First-principles data

| formula | symmetry | system | functional | remark | energy relative to the most stable terrace site [eV] |
|---|---|---|---|---|---|
| Cu | Fm-3m | adsorbed atomic F on the (111) surface, unreconstructed, with the B step (close-packed, with a triangular microfacet), on the vicinal (332) surface with terraces 11.7 Å wide, one F per 7.6 Å of step, with F at the step, bonded to 2 Cu of the step's edge | r²SCAN+rVV10 on rescaled PBEsol geometries | not checked against measurements | -0.28 |